Calculated properties

CaPtSn (Pnma)
functional: DFT (r2SCAN)
width of the energy range where the principal components of Re ε differ in sign: 0.00 eV
mean ε2 over 800–2500 nm (interband only, no Drude term): 34

YPt₂ZnGa₂ (P3̄m1)
functional: DFT (r2SCAN)
width of the energy range where the principal components of Re ε differ in sign: 0.00 eV
mean ε2 over 800–2500 nm (interband only, no Drude term): 31

Sc₅Pd₂Al₄ (Pbam)
functional: DFT (r2SCAN)
width of the energy range where the principal components of Re ε differ in sign: 0.00 eV
mean ε2 over 800–2500 nm (interband only, no Drude term): 35

Pd₂AgZn₅ (I4/mmm)
functional: DFT (r2SCAN)
width of the energy range where the principal components of Re ε differ in sign: 0.00 eV
mean ε2 over 800–2500 nm (interband only, no Drude term): 21

AgZn (I4₁/amd)
functional: DFT (r2SCAN)
width of the energy range where the principal components of Re ε differ in sign: 0.00 eV
mean ε2 over 800–2500 nm (interband only, no Drude term): 25

Sc2Mg2Ti (I4/mmm)
functional: DFT (r2SCAN)
width of the energy range where the principal components of Re ε differ in sign: 0.00 eV
mean ε2 over 800–2500 nm (interband only, no Drude term): 43

Ca2CuIn3 (Cm)
functional: DFT (r2SCAN)
width of the energy range where the principal components of Re ε differ in sign: 0.00 eV
mean ε2 over 800–2500 nm (interband only, no Drude term): 30

Sc₂Hf₃Al (Cmmm)
functional: DFT (r2SCAN)
width of the energy range where the principal components of Re ε differ in sign: 0.00 eV
mean ε2 over 800–2500 nm (interband only, no Drude term): 46

GdCuSi (P63/mmc)
functional: DFT (r2SCAN)
width of the energy range where the principal components of Re ε differ in sign: 0.00 eV
mean ε2 over 800–2500 nm (interband only, no Drude term): 29

Ta₂Nb₃W₃ (Immm)
functional: DFT (r2SCAN)
width of the energy range where the principal components of Re ε differ in sign: 0.00 eV
mean ε2 over 800–2500 nm (interband only, no Drude term): 32

Hf₅Al₃C (P6₃/mcm)
functional: DFT (r2SCAN)
width of the energy range where the principal components of Re ε differ in sign: 0.00 eV
mean ε2 over 800–2500 nm (interband only, no Drude term): 31

MgWB₄ (Immm)
functional: DFT (r2SCAN)
width of the energy range where the principal components of Re ε differ in sign: 0.00 eV
mean ε2 over 800–2500 nm (interband only, no Drude term): 35

Ba₃Al₂ (Cmmm)
functional: DFT (r2SCAN)
width of the energy range where the principal components of Re ε differ in sign: 0.00 eV
mean ε2 over 800–2500 nm (interband only, no Drude term): 23

Pd2CuSn (P4/mmm)
functional: DFT (r2SCAN)
width of the energy range where the principal components of Re ε differ in sign: 0.00 eV
mean ε2 over 800–2500 nm (interband only, no Drude term): 20

Sc4MgCu2Ag (R-3m)
functional: DFT (r2SCAN)
width of the energy range where the principal components of Re ε differ in sign: 0.00 eV
mean ε2 over 800–2500 nm (interband only, no Drude term): 24

Sr₂MgPd₄Si₃ (P4̄m2)
functional: DFT (r2SCAN)
width of the energy range where the principal components of Re ε differ in sign: 0.00 eV
mean ε2 over 800–2500 nm (interband only, no Drude term): 34

iron (P6₃/mmc)
functional: DFT (r2SCAN)
width of the energy range where the principal components of Re ε differ in sign: 0.00 eV
mean ε2 over 800–2500 nm (interband only, no Drude term): 29

La4Ni3Ru (Pmm2)
functional: DFT (r2SCAN)
width of the energy range where the principal components of Re ε differ in sign: 0.00 eV
mean ε2 over 800–2500 nm (interband only, no Drude term): 41

YAsO (Imm2)
functional: DFT (r2SCAN)
width of the energy range where the principal components of Re ε differ in sign: 0.55 eV
mean ε2 over 800–2500 nm (interband only, no Drude term): 4.8

ordered PdIn₀.₇₅Ga₀.₂₅ (R3)
functional: DFT (r2SCAN)
width of the energy range where the principal components of Re ε differ in sign: 0.00 eV
mean ε2 over 800–2500 nm (interband only, no Drude term): 31

Y5PtSe4 (I4/mmm)
functional: DFT (r2SCAN)
width of the energy range where the principal components of Re ε differ in sign: 0.00 eV
mean ε2 over 800–2500 nm (interband only, no Drude term): 25

YCoNiSi₂ (I4̄m2)
functional: DFT (r2SCAN)
width of the energy range where the principal components of Re ε differ in sign: 0.00 eV
mean ε2 over 800–2500 nm (interband only, no Drude term): 23

Y₈GeP₃Te₄ (R3̄m)
functional: r2SCAN+rVV10
width of the energy range where the principal components of Re ε differ in sign: 0.33 eV
mean ε2 over 800–2500 nm (interband only, no Drude term): 1.5

Au₄Ga₂Sn (R3̄m)
functional: DFT (r2SCAN)
width of the energy range where the principal components of Re ε differ in sign: 0.00 eV
mean ε2 over 800–2500 nm (interband only, no Drude term): 45

SrMg₃Pd (P2₁/m)
functional: DFT (r2SCAN)
width of the energy range where the principal components of Re ε differ in sign: 0.00 eV
mean ε2 over 800–2500 nm (interband only, no Drude term): 45

YNiGa2 (Cmcm)
functional: DFT (r2SCAN)
width of the energy range where the principal components of Re ε differ in sign: 0.00 eV
mean ε2 over 800–2500 nm (interband only, no Drude term): 27

Ca3Ga2 (C2/c)
functional: DFT (r2SCAN)
width of the energy range where the principal components of Re ε differ in sign: 0.00 eV
mean ε2 over 800–2500 nm (interband only, no Drude term): 29

Sc4GeC2Bi (P-6m2)
functional: DFT (r2SCAN)
width of the energy range where the principal components of Re ε differ in sign: 0.24 eV
mean ε2 over 800–2500 nm (interband only, no Drude term): 15

TaNb₂MoCo₂ (Fmm2)
functional: DFT (r2SCAN)
width of the energy range where the principal components of Re ε differ in sign: 0.00 eV
mean ε2 over 800–2500 nm (interband only, no Drude term): 59

SrNiRhSn2 (P4/nmm)
functional: DFT (r2SCAN)
width of the energy range where the principal components of Re ε differ in sign: 0.00 eV
mean ε2 over 800–2500 nm (interband only, no Drude term): 39

MgNiGa (Imma)
functional: DFT (r2SCAN)
width of the energy range where the principal components of Re ε differ in sign: 0.00 eV
mean ε2 over 800–2500 nm (interband only, no Drude term): 38

SrScZn17 (R3m)
functional: DFT (r2SCAN)
width of the energy range where the principal components of Re ε differ in sign: 0.00 eV
mean ε2 over 800–2500 nm (interband only, no Drude term): 55